Calculated properties

Formula; Symmetry; Method; Result; measured
Nb2CrIr9; P4/mmm; DFT-r2SCAN; "Nb 4d orbital occupancy per atom 4.1; mean energy of the filled niobium 4d states measured from the Fermi level -3.74 eV; Cr 3d orbital occupancy per atom 4.9; mean energy of the filled chromium 3d states measured from the Fermi level -2.42 eV; Ir 5d orbital occupancy per atom 7.9; mean energy of the filled iridium 5d states measured from the Fermi level -3.59 eV"; -
Ag₂Sc₂SnS₆ (silver scandium tin sulfide); C2/m, No. 12; DFT-r2SCAN; "elastic constant C11 123 GPa; elastic constant C12 40.4 GPa; elastic constant C13 42.8 GPa; elastic constant C22 108 GPa; elastic constant C23 28.0 GPa; elastic constant C33 77.2 GPa"; -
Pd9Sn2Sb; P4/mmm; DFT-r2SCAN; "average partial charge on palladium by Bader partitioning -0.26 e; average partial charge on tin by Bader partitioning 0.86 e; average partial charge on antimony by Bader partitioning 0.65 e"; -
CaLa₂Al₉ intermetallic; R-3m, No. 166; DFT-r2SCAN; "Al–Al nearest-neighbor distance 2.70 Å; shortest La–Al bond length 3.29 Å; shortest Ca–Al bond length 3.31 Å"; -
RaAg₆Se₄ (radium silver selenide); I4/mmm, No. 139; DFT-r2SCAN; "imaginary part of the interband dielectric function at 0.5 eV 3.9; imaginary part of the interband dielectric function at 0.75 eV 3.8; imaginary part of the interband dielectric function at 1 eV 3.5; imaginary part of the interband dielectric function at 1.25 eV 4.7; imaginary part of the interband dielectric function at 1.5 eV 3.7; imaginary part of the interband dielectric function at 2 eV 6.0"; -
Sr₄Pd₂In₃ intermetallic; C2/m, No. 12; DFT-r2SCAN; "ħω_p (intraband, unscreened) 2.99 eV; lowest principal unscreened plasma frequency 2.41 eV; lowest bulk plasmon energy 9.93 eV; plasmonic quality factor −ε1/ε2 at 633 nm 0.84; solar absorptance of an opaque sample 37 %; fraction of daylight transmitted by a 10-nm-thick film 43 %"; -
VMoRuPt intermetallic; Pmmm, No. 47; DFT-r2SCAN; formation enthalpy -0.3 eV per atom; -
Ba₁₄Sn₃As₁₂ (barium tin arsenide); R3, No. 146; r²SCAN+rVV10; computed band gap 1.2 eV; -
Y8Sn5Ge; I-4; DFT-r2SCAN; "Y 4d orbital occupancy per atom 2.0; mean energy of the filled yttrium 4d states measured from the Fermi level -2.19 eV; Sn 5s orbital occupancy per atom 1.4; mean energy of the filled tin 5s states measured from the Fermi level -7.53 eV; Sn 5p orbital occupancy per atom 3.2; mean energy of the filled tin 5p states measured from the Fermi level -2.12 eV"; -
Nd4Ga2O9; P21/c; DFT-r2SCAN; valence-band separation Ev1 − Ev2 0.00 eV; -
TeO₂; C2, No. 5; GW (G0W0@r²SCAN); computed band gap 4.8 eV; TeO2 (amorphous): optical gap 3.37 eV
double perovskite Sr₂ZnUO₆; -; DFT-r2SCAN; "G 45.6 GPa; Young's modulus of elasticity 122 GPa; Poisson ratio 0.34; mass density 6.89 g/cm3; B 127 GPa; AU 0.30"; -
TaCo₄Al₅ intermetallic; P4/mmm, No. 123; DFT-r2SCAN; "Fermi-level DOS including spin-orbit effects 0.31 per eV per atom; atomization energy per atom with SOC 4.88 eV per atom"; -
TiPd₁₅Sn₄ intermetallic; P4/mmm, No. 123; DFT-r2SCAN; "average partial charge on titanium by Bader partitioning 1.60 e; average partial charge on palladium by Bader partitioning -0.34 e; average partial charge on tin by Bader partitioning 0.86 e"; -
Sn₃O₂F₂; Pnma, No. 62; r²SCAN+rVV10 shifted to the HSE06 gap; "long-wavelength limit of the optical refractive index n∞ 2.08; ion-clamped dielectric constant 4.33; real refractive index (589 nm) 2.20; Δn (long-wavelength limit) 0.146; Δn at 589 nm 0.210; V-number 11"; -
Pm₂GaSbO₇; Imma, No. 74; DFT-r2SCAN; formation enthalpy -2.8 eV per atom; -
In₂TiF₆ (indium titanium fluoride); C2/m, No. 12; DFT-HSE06; computed band gap 2.1 eV; -
CuCoF₄ (copper cobalt fluoride); Cmmm, No. 65; r²SCAN+U; mass density 4.83 g/cm3; -
FeAl2Se4; I-4; DFT-r2SCAN; "Fe 3d orbital occupancy per atom 6.4; band center ε_3d − E_VBM of occupied Fe states -3.11 eV; Al 3p orbital occupancy per atom 1.7; Se 4p orbital occupancy per atom 4.7; band center ε_4p − E_VBM of occupied Se states -3.19 eV"; -
Rb₂NaGaCl₆ (rubidium sodium gallium chloride); P-3m1, No. 164; r²SCAN+rVV10; "energy above the hull (EAH) 32 meV/atom; atomisation energy per atom 3.31 eV per atom; mass density 2.91 g/cm3"; -
ordered Pd₈Sb₀.₅P₂.₅; P-1, No. 2; DFT-r2SCAN; computed band gap 0.0 eV; -
Hf₃NiAu₂Zn₃ intermetallic; P-62m, No. 189; DFT-r2SCAN; worst-axis ρ0λ 56.2 ×10⁻¹⁶ Ω m²; -
IrF₄ (iridium fluoride); Cmce, No. 64; r²SCAN+rVV10; "in-plane me* 11 m_0; me* (DOS) 5.9 m_0; effective density of states at the conduction band edge at 300 K 3.6e+20 cm⁻³; E(next same-spin CB) − E(lowest CB) 0.02 eV; absolute energy difference between the majority- and minority-spin conduction band edges 0.69 eV; hole mass 10 m_0"; -
YFe₂Co intermetallic; R-3m, No. 166; DFT-r2SCAN; "average QTAIM atomic volume of Y 15.0 Å³; average QTAIM atomic volume of Fe 15.6 Å³; average QTAIM atomic volume of Co 15.7 Å³"; -